Computed values

Crystal; Symmetry; Functional; Result
MnSrSi4O10; #130; r2SCAN+U; "mean Bader basin volume (Sr) 17.1 Å³; mean Bader basin volume (Mn) 14.7 Å³; mean Bader basin volume (Si) 2.8 Å³; mean Bader basin volume (O) 17.6 Å³"
Pd8Ge2Sb; #12; r2SCAN; "mean Bader basin volume (Pd) 16.3 Å³; mean Bader basin volume (Ge) 12.3 Å³; mean Bader basin volume (Sb) 17.9 Å³"
UBaCsSe4; #63; r2SCAN+rVV10; "mean Bader basin volume (Cs) 37.6 Å³; mean Bader basin volume (Ba) 32.0 Å³; mean Bader basin volume (U) 19.0 Å³; mean Bader basin volume (Se) 39.4 Å³"
C12H10HgSe2; #14; r2SCAN+rVV10; "mean Bader basin volume (Hg) 28.3 Å³; mean Bader basin volume (C) 11.0 Å³; mean Bader basin volume (H) 6.3 Å³; mean Bader basin volume (Se) 31.2 Å³"